1. N at a subsurface interstitial site of Rh(111), least strongly bound atom of the N adlayer (5.3 nm⁻², 3 per cell), lowest-energy site at a depth of up to 2.15 Å, other adatoms remaining on the surface: rev-vdW-DF2 signed vertical distance of N above the clean slab's top atoms -1.14 Å, shortest N–Rh distance 1.83 Å, d(N–N) to the nearest other atom of the adlayer 3.88 Å, Bader charge of the nitrogen atom -0.69 e
2. subsurface interstitial N under the Ru(10-10) surface, 1.4 N atoms/nm², most stable site up to 2.15 Å deep: rev-vdW-DF2 signed vertical distance of N above the clean slab's top atoms -0.65 Å, shortest N–Ru distance 1.85 Å, Bader charge of the nitrogen atom -0.93 e
3. atomic N on the stepped Ir(211) surface, lowest-energy site at a coverage of 1.4 N/nm²: rev-vdW-DF2 signed vertical distance of N above the clean slab's top atoms 1.23 Å, shortest N–Ir distance 1.85 Å, Bader charge of the nitrogen atom -0.63 e
4. substitutional N impurity at a lattice site 2.5 Å beneath the (110) surface of Cu, optimized geometry has N off its nominal site: rev-vdW-DF2 (remark: metastable, as a structure with a displaced host atom lies lower) signed vertical distance of N above the clean slab's top atoms -3.59 Å, Δr(N) relative to the lattice site 1.63 Å, shortest N–Cu distance 1.90 Å, Bader charge of the nitrogen atom -1.02 e, greatest distance moved by a host atom 0.14 Å